Relaxed structures from a DFT study of these cases:
- a 2-atom Fe cluster on α-cristobalite SiO2(101) with 2.4 OSiMe3 and 2.4 OH per nm²
- a single Fe adatom on α-cristobalite SiO2(101) with 2.4 OSiMe3 and 2.4 OH per nm²
- a 3-atom Fe cluster on α-cristobalite SiO2(101) with 2.4 OSiMe3 and 2.4 OH per nm²
- a 4-atom Fe cluster on α-cristobalite SiO2(101) with 2.4 OSiMe3 and 2.4 OH per nm²
- a 5-atom Fe cluster on α-cristobalite SiO2(101) with 2.4 OSiMe3 and 2.4 OH per nm²
- a 6-atom Fe cluster on α-cristobalite SiO2(101) with 2.4 OSiMe3 and 2.4 OH per nm²

They can include metastable forms and reference structures, such as a clean host or a free molecule. Learned potentials proposed many of the starting structures, and made any amorphous part.

A slab (C12Fe2H48O64Si36, net moment 6 μB), relaxed in r2SCAN+rVV10 with the first 40 atoms held:
162
Lattice="12.8567 0 0 -2.0524 12.6918 0 0 0 30.6" pbc="T T F"
H 7.08 2.814 2
H 3.353 5.987 2
H -0.375 9.16 2
H 8.755 12.333 2
H 1.73 0.184 2.474
H 10.859 3.357 2.474
H 7.132 6.53 2.474
H 3.405 9.703 2.474
O 5.86 1.102 3.332
O 2.133 4.275 3.332
O 11.262 7.448 3.332
O 7.535 10.621 3.332
Si 6.589 2.542 3.355
Si 2.862 5.715 3.355
Si -0.866 8.888 3.355
Si 8.264 12.061 3.355
Si 2.254 0.294 3.843
O 9.266 0.518 3.774
Si 11.383 3.467 3.843
O 5.539 3.691 3.774
Si 7.656 6.64 3.843
O 1.812 6.864 3.774
Si 3.929 9.813 3.843
O 10.942 10.037 3.774
O 0 2.816 3.898
O 9.129 5.989 3.898
O 5.402 9.162 3.898
O 1.675 12.335 3.898
Si 5.232 0.017 4.345
O 2.383 1.84 4.29
Si 1.505 3.19 4.345
O 11.512 5.013 4.29
Si 10.634 6.363 4.345
O 7.785 8.186 4.29
Si 6.907 9.536 4.345
O 4.058 11.358 4.29
O 7.806 2.577 4.414
O 4.078 5.75 4.414
O 0.351 8.923 4.414
O 9.48 12.096 4.414
Si 9.104 1.723 4.835
Si 5.376 4.891 4.849
Si 1.648 8.067 4.838
O 10.412 2.671 4.869
O 6.682 5.845 4.867
O 2.957 9.014 4.867
Si 10.781 11.233 4.855
O -0.778 12.198 4.867
O 5.254 0.63 5.841
O 1.537 3.839 5.834
O 10.671 6.999 5.831
O 6.931 10.152 5.846
O 8.888 1.127 6.314
O 5.179 4.294 6.336
O 1.419 7.455 6.309
O 10.62 10.627 6.345
O 0.439 1.939 7.212
O 9.567 5.104 7.242
Si 4.809 0.199 7.337
Si 1.106 3.415 7.328
Si 10.227 6.58 7.325
O 5.843 8.251 7.273
Si 6.483 9.734 7.343
O 2.103 11.417 7.272
O 11.074 0.6 7.715
O 3.627 6.882 7.65
Si 2.144 7.512 7.748
Si 9.57 1.191 7.77
O 7.352 3.757 7.764
Si 5.845 4.332 7.809
Si -1.596 10.665 7.836
O 3.707 1.246 7.887
O 9.132 7.619 7.89
O -0.096 10.083 7.873
O 5.38 10.764 7.921
O -0.001 4.413 7.953
Si 12.569 0.903 8.201
O 6.094 0.276 8.31
O 9.683 2.703 8.331
O 2.365 3.433 8.331
Si 8.849 4.088 8.281
O 11.509 6.622 8.304
Si 5.082 7.225 8.269
O 2.267 9.021 8.3
O 7.744 9.79 8.347
O -1.519 12.219 8.33
O 5.922 5.848 8.383
Si 1.424 10.41 8.357
O 8.699 0.277 8.753
O 4.956 3.416 8.793
O 1.265 6.618 8.759
O 10.322 9.8 8.815
Si 5.287 12.092 8.849
Si 3.604 2.529 8.859
Si -0.098 5.759 8.855
Si 8.981 8.898 8.879
O -0.204 1.48 9.75
O 8.895 4.679 9.789
O 4.991 7.819 9.776
O 1.553 10.995 9.844
H 4.578 8.68 9.904
H 12.283 2.34 9.984
H 8.389 5.472 9.992
H 0.777 11.411 10.331
O 3.325 2.056 10.375
O -0.304 5.389 10.408
O 8.712 8.375 10.367
O 5.115 11.706 10.396
H -0.054 8.513 10.486
H 7.662 2.13 10.594
Fe 1.095 0.235 10.901
H 5.959 1.778 10.903
H 11.108 8.19 10.871
H 3.792 5.081 11.001
C -0.73 8.111 11.246
H 9.839 0.318 11.34
C 6.963 1.714 11.325
H 6.354 9.909 11.305
H 6.848 6.091 11.37
H 0.885 3.594 11.471
H 5.217 4.169 11.501
H 2.201 6.891 11.558
Si -0.21 6.395 11.744
C 4.18 4.397 11.76
Si 5.381 12.651 11.752
Si 3.224 2.802 11.872
Si 8.055 8.181 11.877
H 8.435 5.688 12.073
C 7.601 6.389 12.108
H 5.629 8.526 12.118
H -0.643 8.77 12.121
C 6.503 9.179 12.1
H 7.006 2.361 12.206
C 1.407 3.011 12.231
Fe -0.909 11.282 12.168
C 7.194 12.659 12.188
H 0.918 2.026 12.333
C 1.537 6.559 12.359
H 7.587 11.686 12.483
H 4.185 4.929 12.714
H 10.521 5.534 12.656
H 3.277 11.862 12.742
H 1.943 5.643 12.782
H 9.643 9.754 12.919
H 9.425 0.659 13.016
C 11.545 5.617 13.023
H 6.542 9.719 13.047
H 3.48 0.713 13.124
H 7.126 6.277 13.087
H 1.559 7.327 13.139
C 9.311 8.732 13.137
C 4.316 11.906 13.078
H 5.003 1.627 13.163
C 3.92 1.712 13.197
H 1.265 3.505 13.196
H 10.19 8.091 13.171
H 11.893 4.607 13.253
H 4.636 10.886 13.295
H 11.53 6.185 13.955
H 4.348 12.477 14.008
H 8.855 8.734 14.131
H 3.642 2.122 14.172

A slab (C12Fe2H48O64Si36, net moment 6 μB), relaxed in r2SCAN+rVV10 with the first 40 atoms held:
162
Lattice="12.8567 0 0 -2.0524 12.6918 0 0 0 30.6" pbc="T T F"
H 7.08 2.814 2
H 3.353 5.987 2
H -0.375 9.16 2
H 8.755 12.333 2
H 1.73 0.184 2.474
H 10.859 3.357 2.474
H 7.132 6.53 2.474
H 3.405 9.703 2.474
O 5.86 1.102 3.332
O 2.133 4.275 3.332
O 11.262 7.448 3.332
O 7.535 10.621 3.332
Si 6.589 2.542 3.355
Si 2.862 5.715 3.355
Si -0.866 8.888 3.355
Si 8.264 12.061 3.355
Si 2.254 0.294 3.843
O 9.266 0.518 3.774
Si 11.383 3.467 3.843
O 5.539 3.691 3.774
Si 7.656 6.64 3.843
O 1.812 6.864 3.774
Si 3.929 9.813 3.843
O 10.942 10.037 3.774
O 0 2.816 3.898
O 9.129 5.989 3.898
O 5.402 9.162 3.898
O 1.675 12.335 3.898
Si 5.232 0.017 4.345
O 2.383 1.84 4.29
Si 1.505 3.19 4.345
O 11.512 5.013 4.29
Si 10.634 6.363 4.345
O 7.785 8.186 4.29
Si 6.907 9.536 4.345
O 4.058 11.358 4.29
O 7.806 2.577 4.414
O 4.078 5.75 4.414
O 0.351 8.923 4.414
O 9.48 12.096 4.414
Si 9.104 1.723 4.836
Si 5.376 4.891 4.849
Si 1.648 8.067 4.838
O 10.412 2.671 4.869
O 6.682 5.844 4.867
O 2.957 9.014 4.867
Si 10.781 11.233 4.855
O -0.778 12.198 4.868
O 5.255 0.629 5.841
O 1.535 3.837 5.835
O 10.671 6.999 5.831
O 6.934 10.153 5.845
O 8.887 1.127 6.315
O 5.178 4.294 6.335
O 1.417 7.455 6.309
O 10.619 10.628 6.346
O 0.443 1.937 7.217
O 9.574 5.101 7.244
Si 4.812 0.198 7.338
Si 1.109 3.413 7.331
Si 10.231 6.578 7.325
O 5.848 8.248 7.268
Si 6.486 9.732 7.341
O 2.105 11.416 7.272
O 3.629 6.883 7.642
O 11.075 0.6 7.713
Si 2.145 7.511 7.746
Si 9.569 1.188 7.77
O 7.355 3.76 7.758
Si 5.847 4.332 7.807
Si -1.596 10.664 7.836
O 3.711 1.244 7.889
O 9.133 7.614 7.893
O -0.096 10.083 7.872
O 5.381 10.761 7.917
O 0.001 4.409 7.96
Si 12.568 0.902 8.204
O 6.097 0.272 8.312
O 9.681 2.7 8.335
O 2.37 3.432 8.331
Si 8.85 4.087 8.28
O 11.514 6.622 8.302
Si 5.083 7.224 8.263
O 2.268 9.02 8.3
O 7.745 9.787 8.347
O -1.522 12.216 8.335
O 5.922 5.847 8.381
Si 1.425 10.409 8.356
O 8.701 0.271 8.754
O 4.962 3.414 8.792
O 1.27 6.615 8.758
O 10.324 9.795 8.815
Si 5.29 12.085 8.848
Si 3.61 2.529 8.86
Si -0.095 5.759 8.857
Si 8.982 8.894 8.88
O -0.209 1.476 9.754
O 8.891 4.678 9.788
O 4.986 7.822 9.768
O 1.552 10.996 9.843
H 4.577 8.685 9.893
H 12.279 2.336 9.99
H 8.398 5.48 9.987
H 0.774 11.407 10.331
O 3.334 2.059 10.377
O -0.302 5.4 10.413
O 8.712 8.371 10.368
O 5.118 11.69 10.393
H -0.037 8.53 10.468
H 7.685 2.109 10.622
Fe 1.078 0.219 10.904
H 5.974 1.767 10.898
H 11.13 8.206 10.872
H 3.839 5.078 11.013
C -0.704 8.13 11.236
C 6.97 1.693 11.338
H 6.353 9.898 11.342
H 9.841 0.237 11.371
H 6.9 6.065 11.44
H 0.907 3.612 11.464
H 5.25 4.146 11.513
H 2.235 6.891 11.496
Si -0.177 6.417 11.739
C 4.215 4.386 11.77
Si 5.369 12.624 11.759
Si 3.239 2.803 11.875
Si 8.077 8.185 11.888
H 8.519 5.703 12.084
C 7.672 6.386 12.148
H 5.641 8.469 12.082
H -0.607 8.792 12.108
C 6.499 9.141 12.111
H 7.002 2.332 12.224
C 1.424 3.032 12.231
Fe -0.913 11.272 12.178
C 7.176 12.616 12.221
H 0.929 2.052 12.339
C 1.583 6.581 12.316
H 7.547 11.647 12.554
H 4.225 4.914 12.727
H 10.565 5.601 12.722
H 3.247 11.841 12.714
H 1.99 5.671 12.751
H 9.646 9.812 12.874
H 9.407 0.641 13.028
H 3.464 0.707 13.121
C 11.603 5.662 13.051
H 7.237 6.269 13.145
H 1.626 7.365 13.079
C 9.333 8.79 13.124
H 6.504 9.643 13.08
C 4.282 11.871 13.062
H 4.999 1.601 13.166
C 3.917 1.7 13.198
H 1.284 3.538 13.19
H 10.224 8.165 13.167
H 11.937 4.646 13.274
H 4.593 10.845 13.265
H 11.632 6.235 13.98
H 4.309 12.426 14.002
H 8.887 8.812 14.121
H 3.642 2.111 14.174

A slab (C12Fe2H48O64Si36, net moment 6 μB), relaxed in r2SCAN+rVV10 with the first 40 atoms held:
162
Lattice="12.8567 0 0 -2.0524 12.6918 0 0 0 30.6" pbc="T T F"
H 7.08 2.814 2
H 3.353 5.987 2
H -0.375 9.16 2
H 8.755 12.333 2
H 1.73 0.184 2.474
H 10.859 3.357 2.474
H 7.132 6.53 2.474
H 3.405 9.703 2.474
O 5.86 1.102 3.332
O 2.133 4.275 3.332
O 11.262 7.448 3.332
O 7.535 10.621 3.332
Si 6.589 2.542 3.355
Si 2.862 5.715 3.355
Si -0.866 8.888 3.355
Si 8.264 12.061 3.355
Si 2.254 0.294 3.843
O 9.266 0.518 3.774
Si 11.383 3.467 3.843
O 5.539 3.691 3.774
Si 7.656 6.64 3.843
O 1.812 6.864 3.774
Si 3.929 9.813 3.843
O 10.942 10.037 3.774
O 0 2.816 3.898
O 9.129 5.989 3.898
O 5.402 9.162 3.898
O 1.675 12.335 3.898
Si 5.232 0.017 4.345
O 2.383 1.84 4.29
Si 1.505 3.19 4.345
O 11.512 5.013 4.29
Si 10.634 6.363 4.345
O 7.785 8.186 4.29
Si 6.907 9.536 4.345
O 4.058 11.358 4.29
O 7.806 2.577 4.414
O 4.078 5.75 4.414
O 0.351 8.923 4.414
O 9.48 12.096 4.414
Si 9.104 1.723 4.835
Si 5.376 4.891 4.849
Si 1.648 8.067 4.839
O 10.413 2.67 4.869
O 6.682 5.845 4.867
O 2.957 9.015 4.867
Si 10.781 11.233 4.854
O -0.778 12.198 4.868
O 5.255 0.63 5.84
O 1.537 3.835 5.835
O 10.672 6.999 5.831
O 6.933 10.154 5.845
O 8.884 1.127 6.313
O 5.179 4.294 6.336
O 1.421 7.455 6.31
O 10.617 10.628 6.345
O 0.443 1.942 7.229
O 9.569 5.101 7.238
Si 4.809 0.207 7.338
Si 1.108 3.419 7.333
Si 10.224 6.579 7.324
O 5.834 8.256 7.267
Si 6.481 9.736 7.342
O 2.099 11.426 7.278
O 11.073 0.6 7.704
O 3.624 6.883 7.661
Si 9.569 1.191 7.767
O 7.353 3.759 7.764
Si 5.847 4.337 7.808
Si 2.141 7.517 7.752
Si -1.6 10.661 7.835
O 3.712 1.26 7.883
O 0 4.422 7.948
O 9.123 7.614 7.886
O -0.099 10.084 7.87
O 5.38 10.77 7.919
Si 12.564 0.9 8.206
O 6.094 0.281 8.312
O 9.686 2.703 8.329
O 2.367 3.444 8.335
Si 8.851 4.088 8.278
O 11.503 6.625 8.307
Si 5.082 7.229 8.268
O 2.268 9.028 8.298
O -1.528 12.213 8.337
O 5.928 5.854 8.377
O 7.739 9.786 8.35
Si 1.42 10.414 8.357
O 8.7 0.279 8.754
O 4.958 3.428 8.798
O 1.258 6.631 8.765
O 10.32 9.789 8.811
Si 5.287 12.095 8.848
Si 3.607 2.539 8.862
Si -0.102 5.764 8.854
Si 8.977 8.891 8.877
O -0.227 1.461 9.761
O 8.9 4.68 9.786
O 5.001 7.823 9.776
O 1.539 11 9.846
H 4.592 8.684 9.908
H 12.272 2.324 10.002
H 8.384 5.465 9.993
H 0.752 11.391 10.334
O 3.331 2.062 10.374
O -0.307 5.386 10.406
O 8.713 8.367 10.366
O 5.115 11.706 10.395
H -0.034 8.517 10.532
H 7.651 2.135 10.609
Fe 1.016 0.158 10.908
H 5.951 1.768 10.914
H 11.119 8.194 10.876
H 3.805 5.072 11.059
H 9.84 0.316 11.323
C 6.955 1.709 11.337
H 6.828 6.088 11.345
C -0.728 8.103 11.27
H 6.363 9.91 11.301
H 0.881 3.576 11.467
H 5.221 4.142 11.552
H 2.192 6.884 11.579
C 4.183 4.371 11.808
Si -0.217 6.378 11.751
Si 5.385 12.647 11.753
Si 3.217 2.78 11.881
Si 8.049 8.167 11.872
H 8.405 5.67 12.063
C 7.577 6.378 12.091
H 5.627 8.538 12.123
C 6.508 9.181 12.097
H 6.992 2.349 12.223
C 1.399 2.996 12.233
H -0.655 8.742 12.162
Fe -0.945 11.202 12.168
C 7.201 12.662 12.178
H 0.91 2.013 12.336
C 1.527 6.537 12.374
H 7.599 11.693 12.478
H 10.506 5.516 12.641
H 4.184 4.885 12.772
H 1.937 5.616 12.783
H 3.292 11.843 12.756
H 9.635 9.722 12.939
H 9.436 0.67 13
C 11.528 5.59 13.014
H 6.557 9.724 13.042
H 3.458 0.658 13.076
H 7.091 6.267 13.065
C 9.302 8.697 13.143
C 4.332 11.893 13.085
H 4.976 1.578 13.173
C 3.891 1.656 13.188
H 1.253 3.497 13.193
H 11.871 4.576 13.232
H 1.546 7.292 13.166
H 10.181 8.055 13.173
H 4.661 10.876 13.3
H 11.51 6.145 13.954
H 4.367 12.464 14.015
H 8.843 8.687 14.134
H 3.592 2.034 14.17

A slab (C12Fe2H48O64Si36, net moment 6 μB), relaxed in r2SCAN+rVV10 with the first 40 atoms held:
162
Lattice="12.8567 0 0 -2.0524 12.6918 0 0 0 30.6" pbc="T T F"
H 7.08 2.814 2
H 3.353 5.987 2
H -0.375 9.16 2
H 8.755 12.333 2
H 1.73 0.184 2.474
H 10.859 3.357 2.474
H 7.132 6.53 2.474
H 3.405 9.703 2.474
O 5.86 1.102 3.332
O 2.133 4.275 3.332
O 11.262 7.448 3.332
O 7.535 10.621 3.332
Si 6.589 2.542 3.355
Si 2.862 5.715 3.355
Si -0.866 8.888 3.355
Si 8.264 12.061 3.355
Si 2.254 0.294 3.843
O 9.266 0.518 3.774
Si 11.383 3.467 3.843
O 5.539 3.691 3.774
Si 7.656 6.64 3.843
O 1.812 6.864 3.774
Si 3.929 9.813 3.843
O 10.942 10.037 3.774
O 0 2.816 3.898
O 9.129 5.989 3.898
O 5.402 9.162 3.898
O 1.675 12.335 3.898
Si 5.232 0.017 4.345
O 2.383 1.84 4.29
Si 1.505 3.19 4.345
O 11.512 5.013 4.29
Si 10.634 6.363 4.345
O 7.785 8.186 4.29
Si 6.907 9.536 4.345
O 4.058 11.358 4.29
O 7.806 2.577 4.414
O 4.078 5.75 4.414
O 0.351 8.923 4.414
O 9.48 12.096 4.414
Si 9.102 1.724 4.834
Si 5.375 4.891 4.848
Si 1.65 8.064 4.843
O 10.412 2.669 4.869
O 6.682 5.843 4.866
O 2.953 9.02 4.866
Si 10.78 11.236 4.857
O -0.773 12.192 4.866
O 5.283 0.672 5.817
O 1.544 3.803 5.845
O 10.684 6.984 5.835
O 6.909 10.136 5.86
O 8.857 1.137 6.31
O 5.162 4.287 6.328
O 1.444 7.457 6.32
O 10.601 10.66 6.358
O 1.951 11.517 7.148
O 9.454 5.147 7.228
Si 4.725 0.271 7.269
O 0.331 1.978 7.267
Si 1.036 3.434 7.332
Si 10.16 6.604 7.314
O 5.729 8.289 7.285
Si 6.417 9.745 7.356
O 10.995 0.579 7.743
Si 9.52 1.222 7.774
O 3.641 1.35 7.767
O 7.289 3.739 7.813
Si 5.797 4.362 7.813
O -0.04 4.525 7.839
O 3.559 6.92 7.836
Si 2.086 7.565 7.8
O 9.079 7.701 7.789
Si -1.686 10.746 7.873
O 5.332 10.826 7.903
O -0.18 10.162 7.954
O 2.202 9.122 8.237
O 5.94 0.267 8.329
Si 12.466 0.962 8.303
O 9.648 2.742 8.313
Si 8.79 4.116 8.286
O 5.912 5.885 8.334
Si 1.364 10.489 8.254
O 2.259 3.463 8.39
O 11.381 6.626 8.367
Si 5.055 7.266 8.359
O 7.649 9.788 8.402
O -1.605 12.277 8.397
O 8.565 0.37 8.752
Si 3.534 2.569 8.829
O 4.864 3.487 8.798
Si -0.176 5.789 8.843
O 1.125 6.744 8.794
O 10.23 9.863 8.836
Si 5.19 12.144 8.818
Si 8.925 8.904 8.864
O 1.635 11.155 9.74
O 12.408 1.596 9.792
O 8.857 4.714 9.792
H 12.093 2.499 9.902
O 5.133 7.837 9.854
H 1.279 12.032 9.935
H 8.351 5.509 9.992
O 3.336 1.929 10.293
O 8.742 8.277 10.327
H 4.453 8.476 10.259
H 7.479 2.309 10.393
O -0.34 5.26 10.355
O 4.982 11.825 10.413
H 0.019 8.268 10.798
H 11.115 8.052 10.878
H 5.895 1.837 10.999
H 6.312 9.782 11.042
Fe 3.366 10.411 10.99
H 7.88 12.131 11.009
H 6.544 6.252 11.104
H 9.85 1.183 11.208
C 6.957 1.866 11.244
H 3.556 4.856 11.257
C -0.806 7.883 11.409
H 0.788 3.312 11.548
Si 7.632 0.178 11.638
C 9.499 0.234 11.619
H 5.028 4.029 11.756
Si -0.468 6.096 11.797
Si 7.995 8.146 11.809
Si 3.105 2.487 11.854
C 7.202 6.465 11.949
H 0.814 1.609 12.002
C 3.963 4.137 11.973
C 6.772 9.517 11.993
H 7.095 2.544 12.092
H 7.922 5.654 12.072
H 1.959 6.406 12.063
Fe 2.877 8.661 12.077
C 1.282 2.578 12.186
H 10.13 5.187 12.218
H -0.821 8.481 12.323
H 7.267 10.398 12.405
H 9.904 0.136 12.63
H 3.614 0.214 12.713
C 11.084 5.173 12.748
C 1.149 6.065 12.724
H 5.956 9.236 12.666
H 11.394 4.127 12.837
H 6.566 6.462 12.84
C 3.849 1.24 13.015
H 3.865 4.575 12.969
H 4.932 1.328 13.08
H 1.43 5.091 13.119
H 9.782 9.3 13.073
H 1.099 2.849 13.229
H 9.977 7.55 13.225
C 9.246 8.354 13.172
H 3.875 11.915 13.198
C 4.927 12.213 13.248
H 1.09 6.765 13.563
H 5.489 11.345 13.585
H 10.933 5.561 13.757
H 7.068 0.301 14.011
H 3.446 1.38 14.021
H 8.706 8.378 14.124

A slab (C12Fe2H48O64Si36, net moment 6 μB), relaxed in r2SCAN+rVV10 with the first 40 atoms held:
162
Lattice="12.8567 0 0 -2.0524 12.6918 0 0 0 30.6" pbc="T T F"
H 7.08 2.814 2
H 3.353 5.987 2
H -0.375 9.16 2
H 8.755 12.333 2
H 1.73 0.184 2.474
H 10.859 3.357 2.474
H 7.132 6.53 2.474
H 3.405 9.703 2.474
O 5.86 1.102 3.332
O 2.133 4.275 3.332
O 11.262 7.448 3.332
O 7.535 10.621 3.332
Si 6.589 2.542 3.355
Si 2.862 5.715 3.355
Si -0.866 8.888 3.355
Si 8.264 12.061 3.355
Si 2.254 0.294 3.843
O 9.266 0.518 3.774
Si 11.383 3.467 3.843
O 5.539 3.691 3.774
Si 7.656 6.64 3.843
O 1.812 6.864 3.774
Si 3.929 9.813 3.843
O 10.942 10.037 3.774
O 0 2.816 3.898
O 9.129 5.989 3.898
O 5.402 9.162 3.898
O 1.675 12.335 3.898
Si 5.232 0.017 4.345
O 2.383 1.84 4.29
Si 1.505 3.19 4.345
O 11.512 5.013 4.29
Si 10.634 6.363 4.345
O 7.785 8.186 4.29
Si 6.907 9.536 4.345
O 4.058 11.358 4.29
O 7.806 2.577 4.414
O 4.078 5.75 4.414
O 0.351 8.923 4.414
O 9.48 12.096 4.414
Si 9.104 1.717 4.842
Si 5.371 4.893 4.84
Si 1.649 8.072 4.833
O 10.403 2.679 4.869
O 6.683 5.838 4.866
O 2.959 9.015 4.864
Si 10.777 11.235 4.853
O -0.774 12.189 4.864
O 5.296 0.657 5.828
O 6.975 10.157 5.839
O 1.509 3.786 5.863
O 10.689 6.952 5.853
O 8.919 1.084 6.311
O 5.107 4.312 6.32
O 1.427 7.499 6.319
O 10.583 10.623 6.334
O 2.089 11.424 7.146
O 5.985 8.173 7.218
Si 4.839 0.181 7.3
Si 6.549 9.683 7.32
O 0.468 1.945 7.401
Si 1.153 3.398 7.4
O 9.677 5.085 7.402
Si 10.303 6.576 7.372
O 7.366 3.826 7.524
O 3.679 6.994 7.587
Si 5.851 4.331 7.749
Si 2.191 7.584 7.734
O 11.105 0.608 7.77
Si 9.581 1.106 7.782
O -0.104 10.075 7.76
Si -1.599 10.693 7.806
O 3.744 1.204 7.895
O 9.193 7.61 7.913
O 5.374 10.643 7.879
O 0.121 4.468 8.054
Si 8.791 4.04 8.239
Si 5.14 7.236 8.232
Si 1.394 10.452 8.242
O 6.104 0.164 8.302
O 2.483 3.447 8.325
O 11.594 6.665 8.341
O 2.263 9.09 8.321
O -1.482 12.21 8.33
Si 12.577 0.902 8.403
O 9.525 2.617 8.368
O 5.885 5.816 8.392
O 7.785 9.772 8.351
O 8.709 0.134 8.723
Si 3.693 2.509 8.845
O 5.08 3.337 8.751
O 1.363 6.68 8.768
O 10.361 9.813 8.822
Si 5.295 11.961 8.816
Si 0.001 5.831 8.902
Si 9.034 8.896 8.89
O 5.052 7.88 9.717
O 1.446 11.125 9.719
O 8.542 4.492 9.801
H 4.743 8.786 9.817
H 1.001 11.969 9.847
O 12.558 1.398 9.926
H 8.571 5.421 10.054
H 0.104 8.739 10.128
H 11.749 1.917 10.335
O 5.108 11.505 10.346
O 3.489 2.03 10.366
O 8.783 8.367 10.376
O -0.112 5.668 10.534
H 7.784 1.85 10.685
H 11.398 8.432 10.872
H 6.072 1.577 10.999
Fe 9.901 3.194 11.033
H 2.654 7.109 11.059
C -0.386 8.469 11.063
Fe 11.87 3.884 11.208
H 4.29 4.961 11.176
H 1.401 3.985 11.301
H 7.802 11.811 11.334
C 7.072 1.446 11.417
H 6.384 9.679 11.608
H 5.592 3.88 11.666
Si 0.263 6.86 11.706
H -0.194 9.28 11.77
Si 5.426 12.348 11.755
Si 3.406 2.741 11.867
C 4.573 4.195 11.903
H 0.977 2.406 12.008
H 7.544 5.891 11.985
C 2.098 6.943 11.982
H 5.896 8.038 12.014
Si 8.356 8.222 11.971
C 1.64 3.273 12.097
H 9.315 5.884 12.099
C 6.618 8.823 12.24
C 7.239 12.206 12.184
H 7.157 2.055 12.322
H 9.719 0.497 12.406
C 8.407 6.414 12.413
H 2.484 6.04 12.457
H 9.682 10.221 12.595
H 2.312 7.783 12.651
H 3.276 11.615 12.714
H 4.587 4.665 12.89
H 3.26 0.557 13.003
C 9.554 9.214 12.997
C 4.318 11.588 13.039
H 7.419 11.554 13.04
H 4.893 1.215 13.149
H 1.469 3.752 13.063
H 10.538 8.747 13.051
C 3.835 1.474 13.152
H 11.187 6.289 13.167
H 4.59 10.543 13.197
C -0.585 6.327 13.271
H 6.487 9.124 13.282
H 8.334 6.294 13.498
H -0.261 5.338 13.603
H 9.177 9.31 14.019
H 4.391 12.104 13.999
H 3.589 1.859 14.145
H -0.344 7.039 14.067

A slab (C12Fe2H48O64Si36, net moment 6 μB), relaxed in r2SCAN+rVV10 with the first 40 atoms held:
162
Lattice="12.8567 0 0 -2.0524 12.6918 0 0 0 30.6" pbc="T T F"
H 7.08 2.814 2
H 3.353 5.987 2
H -0.375 9.16 2
H 8.755 12.333 2
H 1.73 0.184 2.474
H 10.859 3.357 2.474
H 7.132 6.53 2.474
H 3.405 9.703 2.474
O 5.86 1.102 3.332
O 2.133 4.275 3.332
O 11.262 7.448 3.332
O 7.535 10.621 3.332
Si 6.589 2.542 3.355
Si 2.862 5.715 3.355
Si -0.866 8.888 3.355
Si 8.264 12.061 3.355
Si 2.254 0.294 3.843
O 9.266 0.518 3.774
Si 11.383 3.467 3.843
O 5.539 3.691 3.774
Si 7.656 6.64 3.843
O 1.812 6.864 3.774
Si 3.929 9.813 3.843
O 10.942 10.037 3.774
O 0 2.816 3.898
O 9.129 5.989 3.898
O 5.402 9.162 3.898
O 1.675 12.335 3.898
Si 5.232 0.017 4.345
O 2.383 1.84 4.29
Si 1.505 3.19 4.345
O 11.512 5.013 4.29
Si 10.634 6.363 4.345
O 7.785 8.186 4.29
Si 6.907 9.536 4.345
O 4.058 11.358 4.29
O 7.806 2.577 4.414
O 4.078 5.75 4.414
O 0.351 8.923 4.414
O 9.48 12.096 4.414
Si 9.104 1.724 4.834
Si 5.376 4.892 4.848
Si 1.648 8.067 4.836
O 10.412 2.671 4.866
O 6.681 5.844 4.865
O 2.956 9.014 4.864
Si 10.782 11.234 4.854
O -0.778 12.198 4.865
O 5.253 0.626 5.841
O 1.533 3.836 5.835
O 10.671 6.994 5.831
O 6.929 10.146 5.848
O 8.888 1.132 6.313
O 5.179 4.297 6.335
O 1.418 7.454 6.305
O 10.621 10.632 6.346
O 0.42 1.938 7.202
O 9.554 5.101 7.236
Si 4.8 0.192 7.333
Si 1.093 3.409 7.326
Si 10.219 6.575 7.322
O 5.832 8.245 7.271
Si 6.475 9.727 7.343
O 2.092 11.412 7.261
O 11.062 0.599 7.724
O 3.618 6.879 7.653
Si 2.136 7.51 7.746
Si 9.559 1.192 7.772
O 7.342 3.758 7.773
Si 5.834 4.33 7.812
Si -1.601 10.668 7.839
O 3.698 1.24 7.879
O 9.125 7.619 7.879
O -0.103 10.085 7.881
O 5.373 10.76 7.917
O -0.011 4.41 7.951
Si 12.558 0.905 8.202
O 6.079 0.264 8.312
O 9.671 2.703 8.336
O 2.349 3.418 8.332
Si 8.841 4.091 8.282
O 11.496 6.613 8.306
Si 5.072 7.223 8.271
O 2.26 9.018 8.295
O -1.526 12.224 8.333
O 5.909 5.845 8.389
O 7.731 9.78 8.351
Si 1.421 10.409 8.355
O 8.683 0.277 8.747
O 4.94 3.41 8.786
O 1.253 6.617 8.752
O 10.311 9.8 8.809
Si 5.277 12.085 8.847
Si 3.592 2.519 8.854
Si -0.108 5.755 8.854
Si 8.975 8.891 8.875
O -0.203 1.486 9.745
O 8.893 4.692 9.785
O 4.981 7.825 9.775
O 1.564 11 9.838
H 4.572 8.688 9.895
H 12.272 2.337 9.992
H 8.404 5.499 9.973
H 0.785 11.421 10.328
O 3.312 2.039 10.369
O -0.307 5.391 10.409
O 8.714 8.356 10.36
O 5.112 11.697 10.393
H -0.031 8.508 10.47
H 7.635 2.115 10.571
Fe 1.155 0.247 10.845
H 5.936 1.762 10.898
H 11.129 8.209 10.863
H 3.767 5.067 10.974
C -0.71 8.121 11.236
H 9.825 0.323 11.335
C 6.944 1.706 11.313
H 6.37 9.912 11.302
H 6.848 6.092 11.39
H 0.872 3.584 11.462
H 5.199 4.164 11.471
H 2.209 6.882 11.56
C 4.163 4.391 11.735
Si -0.206 6.4 11.741
Si 5.369 12.646 11.747
Si 3.212 2.795 11.864
Si 8.064 8.178 11.875
H 8.436 5.683 12.081
C 7.607 6.389 12.122
H 5.638 8.529 12.107
H -0.61 8.784 12.107
C 6.513 9.179 12.095
Fe -0.863 11.278 12.105
H 6.993 2.36 12.188
C 1.393 2.995 12.218
C 7.182 12.664 12.186
H 0.911 2.004 12.304
C 1.541 6.549 12.358
H 7.578 11.694 12.483
H 4.174 4.931 12.685
H 10.516 5.572 12.667
H 3.266 11.856 12.737
H 1.94 5.626 12.773
H 9.665 9.763 12.873
H 9.41 0.668 13.011
C 11.544 5.638 13.025
H 6.55 9.716 13.044
H 3.469 0.719 13.137
H 7.139 6.284 13.105
H 1.569 7.31 13.144
C 9.331 8.747 13.117
C 4.304 11.899 13.073
H 4.994 1.629 13.161
C 3.911 1.717 13.197
H 1.242 3.475 13.189
H 10.208 8.103 13.155
H 11.879 4.624 13.254
H 4.625 10.88 13.289
H 11.546 6.209 13.957
H 4.337 12.47 14.003
H 8.887 8.773 14.116
H 3.638 2.141 14.168
